YCa (R-3m, rhombohedral) was studied in DFT-r2SCAN, where its spectral width of the indefinite-permittivity range equals 0.00 eV and its mean interband ε″ (800–2500 nm) equals 28.